wurtzite GaN, Na-for-Ga substitution, charge +1, 3 unpaired electrons, no free-carrier scattering, averaged over directions | HSE06 (partly with r2SCAN force constants) + T-matrix and Boltzmann transport (remark: the same calculation in r2SCAN missed its lab check on dopants that give free carriers; the defect's scattering is probably a little low; leaves out scattering by the defect's spin or reorientation; the change in the bonds probably reaches beyond the atoms calculated; from a small supercell, whose images affect the defect strongly) | lattice contribution to the thermal conductivity at 300 K with 1 × 10¹⁷ defects per cm³: 238 W/(m K) | phonon thermal conductivity at 300 K and a defect density of 1 × 10¹⁸ cm⁻³: 232 W/(m K) | lattice thermal conductivity at 300 K for a defect concentration of 1 × 10¹⁹ cm⁻³: 188 W/(m K) | lattice thermal conductivity κ_L (300 K, 1e20 defects/cm³): 84.6 W/(m K)
amorphous In-Ga-Zn oxide (In:Ga:Zn = 1:3:6), O atom (bonded to 1 In, 1 Ga and 1 Zn at 1.85 to 2.24 Å), defect-free, quenched sample 6 | r2SCAN with semicore states (remark: such values missed their lab check; a learned potential made the glass) | ¹⁷O quadrupole coupling constant (C_Q): 5.56 MHz